First-principles data

r²SCAN+rVV10 predicts that the band of the rock of CH3 bonded to C (mixed with the rock of CH2 bonded to C and N; the lower in wavenumber of 2 such; 2 modes per cell) at the reacting site after the step N-H* + Hf(NEtMe)4 → N-Hf(NEtMe)3* + HNEtMe on (10-10) surface of AlN with one NH2 group bonded to each outermost aluminum and one hydrogen atom to each outermost nitrogen (lateral cell size 0.9 nm²) (remark: noisy force constants; the product may have lower forms) has a relative weight of the specified vibration in the band of 47 %.
transition-state theory on r²SCAN+rVV10 predicts that a single tungsten adatom at an A-type step, with its square microfacet, on Os(0001) (remark: this method missed its lab check on barriers) has a hopping rate per path along the step edge, at its foot, at 25 °C of 1.1e-14 s⁻¹, a hopping rate per path along the step edge, at its foot, at 100 °C of 2.3e-09 s⁻¹, a hopping rate per path along the step edge, at its foot, at 250 °C of 0.0027 s⁻¹ and a hopping rate per path along the step edge, at its foot, at 400 °C of 6.3 s⁻¹.
PBEsol ΔSCF on r²SCAN geometries predicts that a Cd-on-Te antisite defect in zinc-blende CdTe (charge 0, atom: Te with 4 Cd at 2.81 to 3.56 Å, 2.4 Å from the defect) (remark: such values missed their lab check, which had only other elements) has a binding-energy shift of the Te 3d photoemission peak from its position in the defect-free material of -0.19 eV.
RPBE//r²SCAN+rVV10 gives the etch step (*C)2(*CH)CH + NF2(g) → (*C)2(*CH)C• + NHF2(g) (NF2• taking H) on (2×1)-reconstructed diamond(100) surface, each dimer carbon bonded to a single H (periodic slab with a lateral area of 1.01 nm²) (remark: r2SCAN+rVV10 missed its lab check on barriers; semilocal DFT tends to lower or remove radicals' barriers) an activation energy Ea with respect to the adsorbed reactant state of 1.10 eV, an ETS (relative to separated reactants) of 1.17 eV and an overall barrier height (greatest energy of any state above any preceding one, desorption steps included) of 1.26 eV.
r²SCAN on HSE06 geometries gives the Y-Zn pair (Y_Al–Zn_Al) in alpha-Al2O3 in No. 167 (charge +2, spin 3/2, about C1 symmetry, nucleus: O with 4 Al at 1.88 to 2.04 Å, 2.45 Å from the atom with the most spin) (remark: the ground state is unsure) a CQ(¹⁷O) of -1.22 MHz and a Voronoi spin population of the atom of 0.160 electrons.
r2SCAN predicts that the B-Ti pair (B_Si–Ti_Hf) in HfSiO4 in No. 141 (charge -1, C2v symmetry, local vibrational mode: the 3rd highest of 4, in a phonon gap) (remark: its lab check passed, but had no case like this) has a vibrational frequency in the harmonic approximation of 783 cm⁻¹ and a harmonic vibrational frequency with the defect's ¹¹B replaced by ¹⁰B of 807 cm⁻¹.
HSE06 predicts that Be and Zr co-doped wurtzite GaN (4.17% and 4.17% of cation sites, respectively) (zero external stress, random alloy modelled by one Ga44Be2Zr2N48 SQS) (remark: the same calculation in r2SCAN+rVV10 missed its lab check) has an ε∞,⊥ of 5.18 and an ion-clamped dielectric constant parallel to c of 5.33.
PBEsol predicts that S at the (114)[1-10] Σ9 STGB of fcc Rh (GB solute coverage = 0.82 atoms nm⁻²) (remark: the same calculation in r2SCAN missed its lab check) has an impurity segregation energy at its preferred segregation site, relative to its preferred site in bulk rhodium (negative if bound) of -0.95 eV.
PBEsol on HSE06 geometries predicts that substitutional Br on the O site in β-Ga2O3 in No. 12 (charge +2, spin 1/2, on the O site with 3 Ga at a mean 1.91 Å, about C1 symmetry, nucleus: Ga with 6 O at 1.90 to 2.08 Å, 2.08 Å from the atom with the most spin) (remark: this charge is never the stable one; the isotropic part lacks core polarization) has an A_iso(⁶⁹Ga) of -32.5 MHz and a ⁶⁹Ga anisotropic hyperfine parameter b (A∥ = a + 2b) of -0.52 MHz.
r2SCAN gives Al3Sc in No. 221 (L1_2, 4 GPa constant pressure, tensile load along [100], other stress components relaxed, stress and strain referenced to the state under pressure) a transverse strain ε_[010] under an applied tensile strain of 1% of -0.2 %, a transverse strain ε_[010] under an applied tensile strain of 2.5% of -0.4 %, a transverse strain ε_[010] under an applied tensile strain of 5% of -0.8 %, a transverse strain ε_[010] under an applied tensile strain of 7.5% of -1.1 %, a transverse strain ε_[010] under an applied tensile strain of 10% of -1.5 % and a transverse strain ε_[010] under an applied tensile strain of 12.5% of -1.8 %.
r2SCAN gives a Zn atom (bonded to 4 O; 3.82 Å from the defect) at an O vacancy (charge 0; the missing O was bonded to 3 Ga and 1 Zn; nearest metals Ga at 1.6 Å, Ga at 1.7 Å, Ga at 2.1 Å, Zn at 2.4 Å and Ga at 3.1 Å) in a-Ga-Zn-O (cation ratio Ga:Zn = 1:2) (remark: such values missed their lab check; a learned potential made the glass; the sign means little, as η is near 1) a ⁶⁷Zn NMR quadrupolar coupling parameter C_Q of -25.4 MHz and an EFG asymmetry parameter η of 0.94.
HISS predicts that the S-H pair (S_As–H_i) in cubic GaAs (total magnetic moment 0 μB for q = +2 and 1 μB for q = +1, metastable configuration at q = +1) (remark: one charge is never the lowest (negative U); the pair isn't bound at some charges) has a generalized coordinate change ΔQ, charge states +2/+1 of 2.98 amu^½ Å and a largest atomic displacement between the +2 and +1 charge states of 0.22 Å.
r²SCAN+rVV10 with HSE06 band edges gives Co at an interstitial site in CdI2-type HfS2 (remark: a lower state may be missing; such peaks were too low in GaN) a free-to-bound emission peak (radiative electron capture, initial q = +2) of 0.96 eV.
ωB97M-V//ωB97X-D3(BJ) predicts that the gas-phase ion-pair formation e⁻ + VH(OEt)3 → VH(OEt)2⁻ + OEt⁺ (rearranged) + e⁻ (remark: not checked against measurements) has a 0 K thermochemical threshold energy of 8.68 eV.
r²SCAN on HSE06 geometries predicts that Ca on Hf's site next to Ti on Hf's site in monoclinic HfO2 in P21/c (charge -1, spin 1/2, about C1 symmetry, nucleus: O with 3 Hf at 2.15 to 2.18 Å and 1 O at 2.16 Å, with the most spin) (remark: this charge is never the stable one) has a CQ(¹⁷O) of -8.08 MHz and a Voronoi spin population of the atom of 0.540 electrons.
optB86b-vdW on r²SCAN geometries gives substitutional Fe on the N site in NbN in No. 187 (chemical potentials bounded by the elemental phases or spontaneous vacancy formation, competing compounds not considered) (remark: not checked against measurements) a heat of solution of bulk iron at the Nb-rich limit of 5.57 eV and a heat of solution of bulk iron at the N-rich limit of 8.24 eV.
HSE06 on r²SCAN geometries predicts that an O atom (bonded to 3 Ga; 2.60 Å from the defect) at interstitial H (charge -1; as a hydroxyl; nearest metals Ga at 2.4 Å, Ga at 2.5 Å, Ga at 2.6 Å, Ga at 3.1 Å and Ga at 3.2 Å) in a-Ga-Zn-O (cation ratio Ga:Zn = 5:1) (remark: such values missed their lab check; a learned potential made the glass; metals trap two of the electrons; includes a lasting rearrangement of the glass) has a C_Q(¹⁷O) of 5.64 MHz.
r²SCAN with semicore states gives an O atom (bonded to 1 In and 2 Ga at 1.83 to 2.24 Å) (the higher in coupling of 2 such) in a-In-Ga-O (cation ratio In:Ga = 1:1) (melt-quench model no. 7, without defects) (remark: such values missed their lab check; a learned potential made the glass) a C_Q(¹⁷O) of 5.38 MHz.
HSE06 predicts that O_i near the interfaces of Hf0.5Zr0.5O2 with a SiO2 interlayer on Si(001) (2.8 Å into the amorphous Hf0.5Zr0.5O2 from interface 2, the first interface of SiO2 with Hf0.5Zr0.5O2, bonded to 2 Hf + 1 Zr at charge -2) (remark: one site in one model; shallow levels aren't counted; the defect moves or rebonds away from this site) has a stable charge state throughout the Si band gap of -2 e.
HSE06 on r²SCAN+rVV10 geometries predicts that Be and Si co-doped wurtzite GaN (4.17% and 4.17% of cation sites, respectively) (no applied stress, one quasirandom Ga44Be2Si2N48 supercell, single-domain homogeneous reversal by way of the h-BN-type structure) (remark: not checked against measurements) has an energy barrier for polarization reversal of 483.3 meV per formula unit.
HISS gives substitutional Ti on the Mo site in 2H-MoS2 in No. 194 (net magnetization 0 μB (q = 0), 1 μB (q = -1)) (remark: such values missed their lab check) an emission linewidth at 0 K for electron capture by the 0 charge state of 0.04 eV.
HSE06 gives Ga on Ge's site next to Ga on Ge's site in rutile GeO2 in P42/mnm (in its lowest form at each charge) (remark: the pair may not be bound; not checked against measurements) a (-1/-2) level relative to the valence band maximum of 0.79 eV, a pressure coefficient of the energy separation from the VBM up to the (-1/-2) level of 3 meV/GPa and a pressure derivative of the (-1/-2) level depth below the conduction-band minimum of 50 meV/GPa.
binary-encounter-Bethe (BEB) theory on G0W0 levels//ωB97X-D3(BJ) gives gaseous GeF(OH) (name: fluoro(hydroxo)germanium) (remark: this method missed its lab check) a σ_max (total electron-impact ionization) of 6.25 Å².
PBEsol ΔSCF on r²SCAN+rVV10 geometries gives a C atom (bonded to 3 H and C; one of 4 alike) of intact adsorbed Zr(NEtMe)4 on adsorbate-free Cu(111) (surface concentration Γ = 0.67 nm⁻²) (remark: its lab check passed, but had no case like this; the hole is probably overscreened in this small cell; a charge-transfer final state, so the main line may lie higher) an EB(C 1s) (EF = 0, calibrated to one experimental line) of 285.61 eV.